Calculated properties

At the r2SCAN+rVV10 level, a metal–ferroelectric–metal stack (P4mm PbZr0.5Ti0.5O3 (001) film, CoAl (001) electrodes with Co termination, short-circuited) (16 cation planes thick, ending in (Zr,Ti)O2 below and PbO above, ordered alloy, CsCl-type CoAl strained to fit the film, abrupt single-domain model, polarized away from the top interface, at the interface that the polarization points toward) (remark: not checked against measurements) shows an areal density of contacts from the film's Ti to the electrode's Al of 3.1 per nm², a shortest length of contacts from the film's Ti to the electrode's Al of 3.02 Å and a mean length of contacts from the film's Ti to the electrode's Al of 3.02 Å.

At the r2SCAN+rVV10 level, a metal-ferroelectric-metal stack of (001)-oriented P4mm PbZr0.5Ti0.5O3 and Al(001) electrodes at zero bias (16 cation planes thick, ending in (Zr,Ti)O2 below and PbO above, ordered alloy, fcc Al strained to fit the film, abrupt single-domain model, polarized toward the top interface, at the interface that the polarization points away from) (remark: not checked against measurements; an electrode reconstructed) shows an areal density of contacts from the film's Ti to the electrode's Al of 12.6 per nm², a shortest length of contacts from the film's Ti to the electrode's Al of 3.00 Å and a mean length of contacts from the film's Ti to the electrode's Al of 3.06 Å.